1. Ti2NbCN2 (I4mm), neutral Ti vacancy (next to 1 C and 5 N), 54-atom cell: r2SCAN mean radial displacement of the defect's first coordination shell (positive outward) 0.091 Å, largest displacement magnitude among host-lattice atoms 0.113 Å
2. FeMnZrP2 (I-4m2), neutral phosphorus on the manganese site, 25-atom supercell: PBEsol mean radial displacement of the defect's first coordination shell (positive outward) 0.200 Å, largest displacement magnitude among host-lattice atoms 0.201 Å
3. InGaMgO4 (R3m), neutral In-on-Ga antisite, 28-atom cell: r2SCAN mean radial displacement of the defect's first coordination shell (positive outward) 0.127 Å, largest displacement magnitude among host-lattice atoms 0.134 Å
4. HfTi3O8 (Cm), neutral O vacancy (site 1 of 8), 36-atom cell: r2SCAN mean radial displacement of the defect's first coordination shell (positive outward) 0.229 Å, largest displacement magnitude among host-lattice atoms 0.424 Å
5. NbAlO4 (C2/c), neutral niobium on the aluminum site, 24-atom supercell: r2SCAN mean radial displacement of the defect's first coordination shell (positive outward) 0.097 Å, largest displacement magnitude among host-lattice atoms 0.199 Å
6. AgPtY2 (P4/mmm), neutral silver on the platinum site, 32-atom supercell: r2SCAN mean radial displacement of the defect's first coordination shell (positive outward) 0.069 Å, largest displacement magnitude among host-lattice atoms 0.089 Å
7. PbSnS2 (C2/m), neutral Pb-on-S antisite (site 4 of 4), 48-atom cell: r2SCAN mean radial displacement of the defect's first coordination shell (positive outward) 0.089 Å, largest displacement magnitude among host-lattice atoms 0.287 Å
8. In4Y3Sr (P4/mmm), neutral yttrium on the strontium site, 32-atom supercell: r2SCAN mean radial displacement of the defect's first coordination shell (positive outward) -0.068 Å, largest displacement magnitude among host-lattice atoms 0.068 Å
9. Co5V3 (Cmmm), neutral cobalt vacancy (site 1 of 3), 32-atom supercell: PBEsol mean radial displacement of the defect's first coordination shell (positive outward) -0.043 Å, largest displacement magnitude among host-lattice atoms 0.193 Å
10. Al12NbZr3 (P4mm), neutral zirconium vacancy (site 1 of 3), 64-atom supercell: r2SCAN mean radial displacement of the defect's first coordination shell (positive outward) -0.066 Å, largest displacement magnitude among host-lattice atoms 0.131 Å
11. GaCuPd6 (P4/mmm), neutral palladium on the gallium site, 32-atom supercell: r2SCAN mean radial displacement of the defect's first coordination shell (positive outward) 0.030 Å, largest displacement magnitude among host-lattice atoms 0.038 Å
12. HgPb7Te8 (Pmmm), neutral lead vacancy (site 2 of 4), 32-atom supercell: r2SCAN mean radial displacement of the defect's first coordination shell (positive outward) 0.001 Å, largest displacement magnitude among host-lattice atoms 0.182 Å
13. Pt2Rh (I4/mmm), neutral rhodium vacancy, 27-atom supercell: r2SCAN mean radial displacement of the defect's first coordination shell (positive outward) -0.060 Å, largest displacement magnitude among host-lattice atoms 0.077 Å
14. ordered GaAs0.5Sb0.5 (P1), neutral antimony vacancy (site 1 of 4), 48-atom supercell: r2SCAN mean radial displacement of the defect's first coordination shell (positive outward) -0.344 Å, largest displacement magnitude among host-lattice atoms 0.579 Å
15. Al4Ga3InP8 (R3m), neutral gallium on the aluminum site (site 2 of 4), 48-atom supercell: r2SCAN mean radial displacement of the defect's first coordination shell (positive outward) -0.002 Å, largest displacement magnitude among host-lattice atoms 0.003 Å
16. ordered Mg0.4Zn0.6Te (I-4m2), neutral zinc vacancy (site 1 of 2), 30-atom supercell: r2SCAN mean radial displacement of the defect's first coordination shell (positive outward) -0.093 Å, largest displacement magnitude among host-lattice atoms 0.135 Å
17. ZnBeS2 (I-42d), neutral sulfur vacancy, 32-atom supercell: r2SCAN mean radial displacement of the defect's first coordination shell (positive outward) -0.088 Å, largest displacement magnitude among host-lattice atoms 0.599 Å
18. Bi2Pd4Ba (P42/mnm), neutral palladium on the barium site, 28-atom supercell: r2SCAN mean radial displacement of the defect's first coordination shell (positive outward) -0.046 Å, largest displacement magnitude among host-lattice atoms 0.709 Å
19. MgPt5Sn (P4/mmm), neutral Pt-on-Mg antisite, 28-atom cell: r2SCAN mean radial displacement of the defect's first coordination shell (positive outward) -0.009 Å, largest displacement magnitude among host-lattice atoms 0.017 Å
20. Ga2RhLi (Fm-3m), neutral lithium vacancy, 64-atom supercell: r2SCAN mean radial displacement of the defect's first coordination shell (positive outward) -0.138 Å, largest displacement magnitude among host-lattice atoms 0.138 Å
21. AlAuNb (I4mm), neutral niobium vacancy, 27-atom supercell: r2SCAN mean radial displacement of the defect's first coordination shell (positive outward) -0.011 Å, largest displacement magnitude among host-lattice atoms 0.125 Å
22. Hf2MnRh (P4/mmm), neutral Rh-on-Mn antisite, 32-atom cell: r2SCAN mean radial displacement of the defect's first coordination shell (positive outward) 0.050 Å, largest displacement magnitude among host-lattice atoms 0.051 Å
23. In3Rh2Ti3 (P-62m), neutral indium vacancy, 24-atom supercell: r2SCAN mean radial displacement of the defect's first coordination shell (positive outward) -0.015 Å, largest displacement magnitude among host-lattice atoms 0.120 Å
24. MoHf3C2Si2 (P3m1), neutral carbon vacancy (next to 6 Hf), 32-atom supercell: r2SCAN mean radial displacement of the defect's first coordination shell (positive outward) 0.048 Å, largest displacement magnitude among host-lattice atoms 0.051 Å